DFT results

gallium antimonide (GaSb), phosphorus on the gallium site, charge state q = 0; HSE06 hybrid DFT (remark: rough, as its electronic state depends on the k-points; the force constants are rough); stretching force constant between phosphorus and each of its 4 nearest antimony atoms: 3.3 eV/Å²